{"compound": "lanthanum indate (LaInO₃)", "space_group": "P2₁/m", "system": "(0 1 0) face, 4.1 Å slab", "method": "HSE06", "mean NN distance [Å]": 2.083, "slab thickness between the outermost nuclei [Å]": 2.399, "shortest interatomic distance d_min [Å]": 2.021}
{"compound": "NiCuZnAl", "space_group": "P4mm", "method": "HSE06", "D(E) averaged from about 0.4 eV below to about 0.4 eV above E_F [states/eV per atom]": 0.258}
{"compound": "Au₂Ag₃", "space_group": "Immm", "system": "(0 1 0) face, 6.1 Å slab", "method": "EAM (force field)", "surface energy [J m-2]": 1.01}
{"compound": "Heusler GdPd₂In", "system": "Y_Gd center, 1 in every 8 substituted", "method": "PBEsol", "lattice parameter a [Å]": 6.726, "mean dopant–neighbour distance over the 8 closest atoms [Å]": 2.903, "volumetric strain based on volume per atom [%]": -0.172}
{"compound": "Ba4Se2IBr", "space_group": "P2/m", "system": "Te substituting for Se (site 2 of 2), 1 in 8", "method": "r2SCAN+D3(BJ)-ATM", "D(E) averaged from about 0.4 eV below to about 0.4 eV above E_F [states/eV per atom]": 0.439}
{"compound": "Y₂HfGa₂", "space_group": "P4/mbm", "system": "(1 0 0) face, 10.9 Å slab", "method": "v2-sregTM", "D(E) averaged from about 0.2 eV below to about 0.2 eV above E_F [states/eV per atom]": 1.097}
{"compound": "PdGeS₂Te", "space_group": "C2/m", "method": "HSE06", "remark": "doubtful: it includes the strain energy of another functional's geometry", "enthalpy of formation [eV atom⁻¹]": -0.39}
{"compound": "La₃Al₃Si", "space_group": "Imm2", "system": "(0 1 0) face, 4.4 Å slab", "method": "r2SCAN", "E_vac − E_F [eV]": 3.11}
{"compound": "ordered In₀.₈Al₀.₂P₀.₆Sb₀.₄", "space_group": "I-4m2", "method": "r2SCAN+D3(BJ)-ATM", "CBM effective mass [m_e]": 0.07}
{"compound": "TaTi2O6", "space_group": "P42/mnm", "method": "PBEsol", "remark": "without LO-TO splitting", "highest Γ-point phonon frequency [cm-1]": 725}
{"compound": "La₆CuSe₅", "space_group": "C2/m", "method": "PET-OMat-S (machine-learned potential)", "Hill shear modulus [GPa]": 25.72, "Young's modulus (Voigt–Reuss–Hill average) [GPa]": 67.59, "Poisson's ratio (Hill)": 0.314, "v_L (polycrystal) [km/s]": 3.884, "transverse sound velocity v_t of the polycrystalline aggregate [km/s]": 2.022, "elastic-constant Debye temperature T_D [K]": 220.7}
{"compound": "eta-Mn3N2", "space_group": "I4/mmm", "system": "(110) surface, 5.9 Å film", "method": "HSE06", "remark": "not the ground state", "net magnetization [Bohr magnetons per atom]": 2.53}